crystal & symmetry & method & zinc phonon band centre [cm^-1] & phosphorus phonon band centre [cm^-1] & oxygen phonon band centre [cm^-1] \\
\hline
alpha-trizinc bis(orthophosphate) & #15 & DFT (r2SCAN) & 183 & 644 & 519 \\